Calculated properties

TaB₁₇N₁₈ (#8) / HSE06+D3 / magnetic moment per atom 0.00 μ_B/atom
TiTh₁₁Cs₂₄Se₃₆ (#8) / HSEsol / magnetic moment per atom 0.00 μ_B/atom
Mg₂Sc₆B₈F (#156) / DFT (PBEsol) / magnetic moment per atom 0.00 μ_B/atom
Nb₃K₂O₆ (#193) / DFT (r2SCAN) / magnetic moment per atom 0.00 μ_B/atom
VAl₃₁Te₁₈S₃₀ (#1) / DFT (r2SCAN) (remark: the magnetic order is undecided) / magnetic moment per atom 0.03 μ_B/atom
aluminum telluride (#9) / hybrid DFT (HSE06) / magnetic moment per atom 0.00 μ_B/atom
Pt₃Ge₂ (#62) / DFT (r2SCAN) / magnetic moment per atom 0.00 μ_B/atom
potassium amide (#11) / DFT (r2SCAN) / magnetic moment per atom 0.00 μ_B/atom
ScCuBaS₃ (#63) / DFT (r2SCAN) / magnetic moment per atom 0.00 μ_B/atom
Al₂GaCuLi₂Ge₆N₁₂ (#7) / DFT (r2SCAN) / magnetic moment per atom 0.00 μ_B/atom
Hf₈PdGe₃AsTe₈ (#166) / DFT (r2SCAN) / magnetic moment per atom 0.00 μ_B/atom
calcium peroxide (#15) / r2SCAN+rVV10 / magnetic moment per atom 0.00 μ_B/atom
silicon monoselenide (#63) / r2SCAN+rVV10 / magnetic moment per atom 0.00 μ_B/atom
MoB₂O₆ (#10) / DFT (r2SCAN) / magnetic moment per atom 0.00 μ_B/atom
barium hexathiohypodiphosphate (#14) / r2SCAN+rVV10 / magnetic moment per atom 0.00 μ_B/atom
Zn₈AgCa₇O₁₆ (#6) / r2SCANh / magnetic moment per atom 0.00 μ_B/atom
Nb₂MgO₄ (#60) / DFT (PBEsol) / magnetic moment per atom 0.00 μ_B/atom
boron monoxide (#166) / rev-vdW-DF2 / magnetic moment per atom 0.00 μ_B/atom
Zr₄PtC₂Cl₃ (#166) / DFT (r2SCAN) / magnetic moment per atom 0.00 μ_B/atom
HfAgRbTe₂S (#11) / r2SCAN+rVV10 / magnetic moment per atom 0.00 μ_B/atom
CsRb3 (P63/mmc) / DFT (r2SCAN) (remark: the magnetic order is undecided) / magnetic moment per atom 0.13 μ_B/atom
ZnIn2GeN4 (I-4) / r2SCAN+rVV10 / magnetic moment per atom 0.00 μ_B/atom
K₂CuV₂O₈ (#7) / r2SCAN+U / magnetic moment per atom 0.00 μ_B/atom
CrGaFeO₄ (#91) / DFT (r2SCAN) (remark: the magnetic order is undecided) / magnetic moment per atom 0.14 μ_B/atom
TaMnCo2Sb2 (I-42d) / DFT (r2SCAN) / magnetic moment per atom 0.67 μ_B/atom
PaCu₂RbS₄ (#12) / hybrid DFT (HSE06) / magnetic moment per atom 0.00 μ_B/atom
Hf7Ta2HgGa2C6Bi2 (R-3m) / r2SCAN+rVV10 / magnetic moment per atom 0.00 μ_B/atom
chromium sulfide chloride (#59) / r2SCAN+rVV10 (remark: the magnetic order is undecided) / magnetic moment per atom 1.00 μ_B/atom
AcLaO₃ (#156) / r2SCAN+rVV10 / magnetic moment per atom 0.00 μ_B/atom
rhombohedral Sb2Te3 (R-3m) / r2SCAN+rVV10 / magnetic moment per atom 0.00 μ_B/atom
Ta₈Al₈Nd₃Sr₁₃O₄₈ (#82) / DFT (r2SCAN) (remark: 4f moments left out) / magnetic moment per atom 0.03 μ_B/atom
Tl12Ru12O41 (Imm2) / DFT (r2SCAN) (remark: the magnetic order is undecided) / magnetic moment per atom 0.06 μ_B/atom